Calculated properties

compound; symmetry; case; theory; result
TaVC₂; R3̄m; -; GGA-PBEsol; "(ρλ)_ab 8.675 10⁻¹⁶ Ω m²; ρλ figure of merit for c-axis transport 11.17 10⁻¹⁶ Ω m²"
hcp Re; P63/mmc; -; GGA-PBEsol; "(ρλ)_ab 6.859 10⁻¹⁶ Ω m²; ρλ figure of merit for c-axis transport 4.490 10⁻¹⁶ Ω m²"
gamma''-NbNi₃; I4/mmm; -; GGA-PBE; "(ρλ)_ab 11.79 10⁻¹⁶ Ω m²; ρλ figure of merit for c-axis transport 19.90 10⁻¹⁶ Ω m²"
ZrNbC₂; R3̄m; -; GGA-PBEsol; "(ρλ)_ab 11.44 10⁻¹⁶ Ω m²; ρλ figure of merit for c-axis transport 9.744 10⁻¹⁶ Ω m²"
InAu₂Sb; P6̄m2; with the lattice vectors of InCu₂Sb; GGA-PBE; "(ρλ)_ab 12.27 10⁻¹⁶ Ω m²; ρλ figure of merit for c-axis transport 16.32 10⁻¹⁶ Ω m²"
PdHg; P4/mmm; with the lattice vectors of PdZn; GGA-PBEsol; "(ρλ)_ab 10.09 10⁻¹⁶ Ω m²; ρλ figure of merit for c-axis transport 7.777 10⁻¹⁶ Ω m²"
LiTiSe2; P-3m1; on the lattice of LiTiS2; GGA-PBEsol; "(ρλ)_ab 11.60 10⁻¹⁶ Ω m²; ρλ figure of merit for c-axis transport 24.27 10⁻¹⁶ Ω m²"
TiNbRu₂; P4/mmm; -; GGA-PBE; "(ρλ)_ab 9.218 10⁻¹⁶ Ω m²; ρλ figure of merit for c-axis transport 11.18 10⁻¹⁶ Ω m²; νH 0.332; aggregate compressional wave velocity VP 6.027 km/s; polycrystalline transverse sound velocity 3.020 km/s; elastic Debye temperature θD 406.9 K"